Within r²SCAN, against HSE06's band edges, a Sn substitutional on Cu in Cu2HgIn2S5 (space group Cm) is found to have a defect's deepest level, from the nearer band edge of 0.36 eV, a peak of the defect's emission of 0.13 eV and a defect's classical barrier to capture of 0.02 eV.
Within r²SCAN+D4, MoTeSe (space group P-3m1) is found to have a volume of 23.2 Å³/atom.
A Cu substitutional on Ga in ordered AgGaSe1.5S0.5 (space group C2) was studied in r²SCAN, against HSE06's band edges, where its peak of the defect's emission equals 0.25 eV and its defect's classical barrier to capture equals 0.15 eV.
Within r²SCAN+rVV10, against HSE06's band edges, Ti on In's site in InAl3Sb4 (space group P-43m) is found to have a defect's donor level, below the conduction-band bottom of 1.14 eV, a defect's acceptor level, above the valence-band top of 0.95 eV and a defect's deepest level, from the nearer band edge of 0.56 eV.
CuTi8O10(O2)(SO4)7 (space group P1) was studied in r2SCAN meta-GGA, where its volume equals 13.1 Å³/atom.
A (116)-oriented surface of ordered Hg0.8Cd0.2Se (space group I-4m2) was studied in r2SCAN meta-GGA, where its surface energy equals 0.24 J/m2.
Within r²SCAN+rVV10, La2Ga4O9 (space group Pbam) is found to have a formation energy of -2.63 eV/atom.
A (1-10)-oriented surface of ordered Ba0.5Ca0.5O2 (space group P-1) was studied in r2SCAN meta-GGA, where its surface energy equals 0.44 J/m2.
A (102)-oriented surface of LiLaBi2 (space group P4/nmm) was studied in r²SCAN+rVV10, where its work function equals 3.62 eV.
A (001)-oriented surface of Ce2Ni3Ru3B4 (space group P2/m) was studied in RPA, on RPBE's structures, where its adsorption energy of CO in the RPA equals -1.84 eV.
In10Ge2O19 (space group Cmc21) was studied in HSE06 hybrid DFT, where its volume equals 15.5 Å³/atom.
Within r²SCAN+U, V2Mo2O11 (space group R-3m) is found to have a density of 3.70 g/cm³ and an energy above competing phases of 106 meV/atom.
Within r2SCAN meta-GGA, Ce3Ag4Sn4 (space group Immm) is found to have a formation energy of -0.57 eV/atom.
Within r2SCAN meta-GGA, Y3Al (space group Pm-3m) is found to have a net magnetic moment of 0.36 μB/atom.
petedunnite (CaZnSi2O6) (space group C2/c) was studied in r²SCAN+U, at the ground state's structure, where its estimated depth of Ce³⁺'s 5d level below the conduction band equals 0.73 eV.
Within r2SCAN meta-GGA, a (107)-oriented surface of La3Co4Si4 (space group Immm) is found to have a surface energy of 1.24 J/m2.
Within LDA against the same mixture relaxed again, B82 Ni2In (compare: mixture) is found to have an energy in LDA above the mixture of its competing phases of 96 meV per atom.
monoclinic Ni4B3 was studied in r2SCAN meta-GGA, where its bulk modulus equals 234 GPa.
AgCuMg28Al2O32 (space group Cmmm) was studied in r²SCANh, where its net magnetic moment equals 0.00 μB/atom.
Interstitial Cu in TiW7 (space group Im-3m) was studied in r2SCAN meta-GGA (remark: sensitive to the k-mesh), where its binding energy of one added Cu atom equals -7.14 eV.
Within DFT (PBEsol), the (31-1) surface of Ni5B2 (space group C2/c) (no spin) is found to have a work function of 4.85 eV.
Within r²SCAN+rVV10, ErBi (space group Fm-3m) (remark: 4f moments left out) is found to have a net magnetic moment of 0.00 μB/atom.
GdH2Cl (space group R-3m) was studied in r²SCAN+rVV10, where its shear modulus equals 26 GPa and its Young's modulus equals 64 GPa.
The Ga interstitial in Ag2CuPTe4 (space group I-4) was studied in the study of a defect (r²SCAN+rVV10, against HSE06's band edges), where its defect's formation energy in mid-gap, under the growth that favours it equals 1.92 eV and its interstitial's formation energy in mid-gap, from its element equals 0.76 eV.